Calculations on the (20-1) facet of monoclinic ruthenium oxide (Ru2O5) (C2/c, no. 15) with r²SCAN yield a work function of 6.49 eV. Calculations on the (21-30) facet of hexagonal Zr5CuBi3 intermetallic (P63/mcm, no. 193) with r2SCAN+rVV10 yield a work function of 3.99 eV.